Calculated properties

r²SCAN+D3(BJ)-ATM run on SnSi5C4Ge2 (space group Pmm2), N incorporated on the C sublattice (site 1 of 4), 1-in-16 replacement (remark: doubtful: it includes the strain energy of another functional's geometry) finished: substitution energy = 0.12 eV
PBEsol run on CoPt4Ni4 (space group I4/mmm), Ag substituting for Ni, 1 in 12 finished: substitution energy = 0.75 eV
MACE-MPA-0 (machine-learned potential) run on SrPtAs (strontium platinum arsenide) (space group I4_1md), Ca incorporated on the Sr sublattice, 1-in-10 replacement finished: substitution energy = 0.07 eV
PBEsol run on B2 RuAl, Cd incorporated on the Ru sublattice, 1-in-16 replacement finished: substitution energy = 0.93 eV
optB88-vdW run on PdIn2 intermetallic (space group C2/m), Sn incorporated on the In sublattice (11-fold site), 1-in-24 replacement (remark: doubtful: it includes the strain energy of another functional's geometry) finished: substitution energy = 0.22 eV
HSE06 run on MgAg2Ga5 intermetallic (space group Pbam), Zn incorporated on the Ga sublattice (site 2 of 3), 1-in-20 replacement finished: substitution energy = -0.06 eV
PBEsol run on InGaAl2N4 (indium gallium aluminum nitride) (space group I-42m), Mg incorporated on the Al sublattice, 1-in-8 replacement (remark: doubtful) finished: substitution energy = 2.99 eV
HSE06 run on InAl4P2As3 (space group I-4m2), Zn substituting for In, 1 in 5 finished: substitution energy = 0.83 eV
r²SCAN run on CaV3Sb4 (calcium vanadium antimonide) (space group Fmmm), Ge incorporated on the Sb sublattice (6-fold site), 1-in-16 replacement finished: substitution energy = -0.54 eV
PBEsol run on rock-salt MgSe (space group Fm-3m), Te substituting for Se, 1 in 27 finished: substitution energy = 1.13 eV
SevenNet-l3i5 (machine-learned potential) run on YPd3Al2 intermetallic (space group P6_3/mmc), Co incorporated on the Pd sublattice (4-fold site), 1-in-24 replacement finished: substitution energy = 1.11 eV
SevenNet-l3i5 (machine-learned potential) run on SiO2 (space group Cmc2_1), F incorporated on the O sublattice (site 2 of 5), 1-in-16 replacement finished: substitution energy = 2.42 eV
N12 run on SrAuIn2Ge (strontium gold indium germanide) (space group I4mm), Y incorporated on the Sr sublattice, 1-in-5 replacement (remark: doubtful: it includes the strain energy of another functional's geometry) finished: substitution energy = 0.36 eV
PET-OMat-S (machine-learned potential) run on Ni2SnSb (space group Pmmn), Cd substituting for Sb, 1 in 8 finished: substitution energy = 0.81 eV
r²SCAN+D4 run on Th2N2Se (space group P-3m1), S incorporated on the Se sublattice, 1-in-6 replacement (remark: doubtful: it includes the strain energy of another functional's geometry) finished: substitution energy = -0.41 eV
PET-OMat-S (machine-learned potential) run on BaRh2GaAs (barium rhodium gallium arsenide) (space group I4mm), P incorporated on the As sublattice, 1-in-5 replacement finished: substitution energy = -0.53 eV
PET-OMat-S (machine-learned potential) run on Cu2Sb-type MnAlGe (space group P4/nmm), Ga substituting for Ge, 1 in 8 finished: substitution energy = 0.05 eV
PET-OMat-S (machine-learned potential) run on Hf2RhAl3 (space group R-3m), Au substituting for Rh, 1 in 4 finished: substitution energy = 0.80 eV
HSE06 run on AuCr4GaS8 (gold chromium gallium sulfide) (space group F-43m), Co incorporated on the Au sublattice, 1-in-4 replacement (remark: not the ground state; doubtful: it includes the strain energy of another functional's geometry) finished: substitution energy = -1.06 eV
HSE06 run on Mg2Rh5GaB2 (space group P4/mbm), Zn substituting for Ga, 1 in 4 finished: substitution energy = 0.92 eV
PET-OMat-S (machine-learned potential) run on monoclinic Ga2Se3, P incorporated on the Ga sublattice (site 2 of 2), 1-in-12 replacement finished: substitution energy = 2.17 eV
SevenNet-0 (machine-learned potential) run on NiAs-type PtSn (space group P6_3/mmc), W incorporated on the Pt sublattice, 1-in-16 replacement finished: substitution energy = 2.06 eV
BEEF-vdW run on Ta2GaC MAX phase (space group P63/mmc), Ag substituting for Ga, 1 in 8 (remark: doubtful: it includes the strain energy of another functional's geometry) finished: substitution energy = 1.16 eV
LDA run on Nb4AlC2P (space group P-6m2), Hg incorporated on the Al sublattice, 1-in-4 replacement (remark: doubtful: it includes the strain energy of another functional's geometry) finished: substitution energy = 0.51 eV
r²SCAN+SOC run on Co3NiSi8 (cobalt nickel silicide) (space group P4/mmm), Bi incorporated on the Si sublattice (next to 2 Co and 2 Ni), 1-in-32 replacement (remark: doubtful: it includes the strain energy of another functional's geometry) finished: substitution energy = 3.62 eV
SevenNet-l3i5 (machine-learned potential) run on ZrSn3S4Se4 (space group C2/m), Br incorporated on the S sublattice (next to 2 Sn and 1 Zr), 1-in-8 replacement finished: substitution energy = -0.77 eV
TM run on VRh3 (space group Pm-3m), Zr substituting for V, 1 in 8 (remark: doubtful: it includes the strain energy of another functional's geometry) finished: substitution energy = -1.08 eV
r²SCAN run on CuNb2Se6 (copper niobium selenide), S incorporated on the Se sublattice (site 2 of 3) in a sheet, 1-in-18 replacement finished: substitution energy = -0.27 eV
r²SCAN+D3(BJ)-ATM run on Rb2OsF2Br4 (space group C2/m), Ta incorporated on the Os sublattice, 1-in-4 replacement (remark: doubtful: it includes the strain energy of another functional's geometry) finished: substitution energy = -5.08 eV
PBEsol run on MoRu2Ni2 intermetallic (space group I4mm), W incorporated on the Mo sublattice, 1-in-5 replacement finished: substitution energy = 0.09 eV
r²SCAN run on Li2AgInCl6 (space group R3), Pb substituting for In, 1 in 4 finished: substitution energy = 1.57 eV
r²SCAN-L run on galena (PbS), As incorporated on the Pb sublattice, 1-in-16 replacement (remark: doubtful: it includes the strain energy of another functional's geometry) finished: substitution energy = 2.21 eV